DFT results

## otherwise bare Al0.5Ga0.5N(10-10), reaction NH3(g) + CH3* → NH2* + CH4(g) (exchange with a surface group; the molecule's H atom bonds to the surface group's C atom, and the rest of the molecule stays on the surface) at a surface Ga atom, neighbouring N capped by H, 1.27 nm² simulation cell
rev-vdW-DF2//r²SCAN+rVV10 results
remark: not checked against measurements; one random arrangement of the alloy
adsorption energy before reaction (negative if bound): -1.46 eV
reaction energy (from the separated reactants to the separated products): -0.42 eV
reaction energy (from the separated reactants to the adsorbed products, before desorption): -0.62 eV
desorption energy of the gaseous product: 0.21 eV

## the reaction Mo((CH3)3CN)* → Mo(CH3C(CH2)(CH3)N)* + H* on Si-terminated Mo5Si3(110)
harmonic transition-state theory on RPBE//rev-vdW-DF2 results
log10 of the forward rate constant in s⁻¹ (200 °C): -6.7
log10 of the forward rate constant in s⁻¹ (300 °C): -3.3
log10 of the forward rate constant in s⁻¹ (400 °C): -1.0
log10 of the backward rate constant in s⁻¹ (300 °C, per site at unit coverages): -3.6